AlAg₄Mg₃ (I4/mmm, tetragonal) by r²SCAN -> plasma frequency 6.90 eV, rms Fermi velocity 12.1 ×10⁵ m/s, resistivity times mean free path 12.9 ×10⁻¹⁶ Ω m², lowest plasma frequency 5.70 eV, highest plasma frequency 7.43 eV, resistivity times mean free path along best axis 11.2 ×10⁻¹⁶ Ω m²
GaPdRhZr (I4̄m2, tetragonal) by r²SCAN -> field gradient Vzz (Pd) -2.08 ×10²¹ V/m², field gradient's asymmetry (Pd) 0.00, quadrupole coupling size (Pd) 33.2 MHz, highest NQR line (Pd) 9.97 MHz, field gradient Vzz (Ga) 1.61 ×10²¹ V/m², field gradient's asymmetry (Ga) 0.00
lanthanum diselenide (LaSe₂) (P4/nmm, tetragonal) by r2SCAN+rVV10 -> permittivity at 633 nm (ε1) 2.4, permittivity at 633 nm (ε2) 1.3
Mo2Pd3Pt4 (C2/m) by r²SCAN -> states at the Fermi level 0.57 per eV per atom
GaCuPdNi (I4̄m2, tetragonal) by r²SCAN -> colour CIELAB (L*) 79, colour CIELAB (a*) 2, colour CIELAB (b*) -1, colour CIELAB (C*) 3
Gd₅La₃O₁₂ (I2₁2₁2₁, orthorhombic) by r²SCAN -> gap slope with pressure 16.3 meV/GPa, computed gap slope with log volume -2.18 eV, computed least direct gap slope with log volume -2.44 eV, log moment slope with log volume 0.02, hydrostatic bulk modulus 134 GPa
Cr₆TiP₄ (P6̄m2, hexagonal) by r²SCAN -> computed band gap 0.00 eV
Pd₂CaSb₂ (P4/nmm, tetragonal) by r²SCAN -> unscreened plasma energy of free electrons 4.26 eV, least unscreened plasma energy over polarisations 3.69 eV, lowest plasmon 2.42 eV, width of clear window above plasmon 0.00 eV, plasmonic quality −ε1/ε2 at 633 nm 0.92, sunlight absorbed by an opaque piece 38 %
Sn₂Ir₆B (Fm3̄m, cubic) by r²SCAN -> bulk modulus 275 GPa
LiPbCrO4 (Imma) by r2SCAN+U -> electrons per atom (filled shells, Pb 6s) 1.0, band centre from the valence band top (filled shells, Pb 6s) -7.39 eV, electrons per atom (filled shells, Pb 6p) 0.9, band centre from the valence band top (filled shells, Pb 6p) -4.11 eV, electrons per atom (filled shells, Cr 3d) 4.0, band centre from the valence band top (filled shells, Cr 3d) -1.89 eV
Ti₈C₅ (R3̄m, rhombohedral) by r²SCAN -> shear modulus 123 GPa, Young's modulus 301 GPa, Poisson ratio 0.22, density 4.58 g/cm³, hydrostatic bulk modulus 179 GPa, universal anisotropy index 0.19
Ni2PtSe4 (P-1) by r²SCAN -> net magnetic moment 0.00 μB per atom